Computed values

Compound  Symmetry  System  Theory  Result
tetragonal Cu3Co2Ni3  P-4m2, no. 115  -  EAM (force field)  elastic tensor component C44 107.5 GPa; Poisson's ratio (Hill) 0.303; longitudinal wave velocity of the polycrystalline aggregate 5.343 km s⁻¹; transverse sound velocity vt of the polycrystalline aggregate 2.842 km s⁻¹; elastic-constant Debye temperature TD 421.7 K
SnSiO4  Pc  +1% biaxial strain in the (001) plane  r²SCAN  atomic volume 16 Å³/atom